Simulation summary

Compound & System & Method & Remark & Result \\
\hline
4H-SiC & As atom occupying a Si lattice site neighboring a Si-on-C antisite defect, 4H polytype, charge 0, spin 1/2, on the hexagonal site of C and the quasi-cubic site of Si, about Cs symmetry, nucleus: C with 4 Si at 1.87 to 1.90 Å, 3.38 Å from the atom with the most spin & HSE & this charge is never the stable one & ¹³C isotropic hyperfine parameter a_iso 29.6 MHz; anisotropic ¹³C HFC A_aniso (A∥ = A_iso + 2A_aniso) 0.43 MHz; Voronoi spin population of the atom 0.008 electrons; l = 0 projected spin population in the atom's PAW sphere 0.004 electrons; p-orbital spin population in the atom's PAW sphere 0.002 electrons \\
diamond (C) & substitutional Tc atom, charge 0, spin 1/2, about D2d symmetry, nucleus: C with 4 C at 1.53 to 1.55 Å, 4.38 Å from the atom with the most spin, mean of 4 alike & r²SCAN on HSE06 geometries & in a test radical the isotropic part was over 25% off the all-electron value & ¹³C isotropic hyperfine parameter a_iso 1.16 MHz; anisotropic ¹³C HFC A_aniso (A∥ = A_iso + 2A_aniso) 0.23 MHz \\